Q: What does DFT (PBEsol) give for oxygen at the coincidence-lattice interface of copper (111) with the nitrogen-terminated (0001) face of WC-type TaN (one solute atom per 0.66 nm², matched at 4:3 surface cells, rotated by 30°, TaN strained by -0.6% and -0.6%) (remark: the same calculation in r2SCAN missed its lab check; an idealized interface, with no sites tried inside the TaN; the fracture surfaces are metastable)?
A: The Rice-Wang change in work of separation per solute atom, solute on the TaN fracture surface (negative if embrittling) is -3.41 eV.

Q: What does DFT (r2SCAN) give for Cl substituting for Si at the coincidence interface of Si-terminated CoSi2(111) with bcc Ta(110) (one solute atom per 1.22 nm², matched at 5:8 surface cells, rotated by 24.7°, Ta strained by 0.5% and -1.5%) (remark: this method missed its lab check; an idealized interface, with no sites tried inside the Ta; the conductor would break within itself first)?
A: The Rice-Wang change in work of separation per solute atom, solute on the CoSi₂ fracture surface (negative if embrittling) is -2.65 eV and the ΔW_sep/A, solute on the CoSi₂ fracture surface is -0.35 J/m².

Q: What does DFT (r2SCAN) give for Al at the Ir(111)/TiN(111) coincidence interface with Ti-terminated TiN (one solute atom per 1.02 nm², matched at 16:13 surface cells, rotated by 13.9°, TiN strained by 0.8% and 0.8%) (remark: this method missed its lab check; an idealized interface, with no sites tried inside the TiN; the conductor would break within itself first)?
A: The Rice-Wang change in work of separation per solute atom, solute on the TiN fracture surface (negative if embrittling) is 1.73 eV and the ΔW_sep/A, solute on the TiN fracture surface is 0.27 J/m².

Q: What does DFT (r2SCAN) give for interstitial O at the (211) twin boundary in θ-CuAl2 (one solute atom per 0.74 nm²) (remark: not checked against measurements)?
A: The Rice-Wang ΔW_sep per solute, most favorable free-surface site on either side of the fracture (< 0 embrittling) is -0.20 eV, the change in ideal work of separation per area, solute in its most stable free-surface site on either side is -0.04 J/m² and the ΔE_seg,surf vs interstitial site in bulk CuAl₂, most stable site on either fracture surface, negative if bound is -0.60 eV.

Task: estimate the DFT (PBEsol) result for interstitial O at the coincidence interface of Si-terminated NiSi2(111) with Ta-terminated WC-type TaN(0001) (one solute atom per 0.88 nm², matched at 7:12 surface cells, rotated by 10.9°, TaN strained by -1% and -1%) (remark: the same calculation in r2SCAN missed its lab check; an idealized interface, with no sites tried inside the TaN; the conductor would break within itself first).
Answer: Rice-Wang change in work of separation per solute atom, solute on the TaN fracture surface (negative if embrittling) -2.49 eV

Task: estimate the DFT (r2SCAN) result for interstitial H at the (131) twin grain boundary in C54-phase TiSi₂ (one solute atom per 0.73 nm², with a the shortest axis and c the longest) (remark: not checked against measurements).
Answer: Rice-Wang ΔW_sep per solute, most favorable free-surface site on either side of the fracture (< 0 embrittling) -0.50 eV, change in ideal work of separation per area, solute in its most stable free-surface site on either side -0.11 J/m² and ΔE_seg,surf vs interstitial site in bulk TiSi₂, most stable site on either fracture surface, negative if bound -0.77 eV

Task: estimate the RPBE result for Co at the Rh(111)/TiN(111) coincidence interface with N-terminated TiN (one solute atom per 1.00 nm², matched at 16:13 surface cells, rotated by 13.9°, TiN strained by -0.4% and -0.4%) (remark: the same calculation in r2SCAN missed its lab check; an idealized interface, with no sites tried inside the TiN).
Answer: Rice-Wang change in work of separation per solute atom, solute on the TiN fracture surface (negative if embrittling) -0.14 eV

Task: estimate the RPBE result for Mn substituting for Co at the coincidence interface of Si-terminated CoSi2(111) with β-Si3N4(0001) (one solute atom per 0.49 nm², matched at 4:1 surface cells, rotated by 0°, Si3N4 strained by -1.2% and -1.2%) (remark: the same calculation in r2SCAN missed its lab check; an idealized interface, with no sites tried inside the Si3N4; the fracture surfaces are metastable).
Answer: Rice-Wang change in work of separation per solute atom, solute on the CoSi₂ fracture surface (negative if embrittling) 0.24 eV